Calculated properties

Formula	Symmetry	Theory	Result
cubic Th₄PS₃	Pm3̄m, cubic	derived from the RPA on the volume (on r2SCAN's orbitals)	thorium density in the compound from the random-phase approximation 8.26 g/cm^3
monoclinic V₂Cr₂C₃(201)	C2/m, monoclinic	r2SCAN	work function Φ 4.12 eV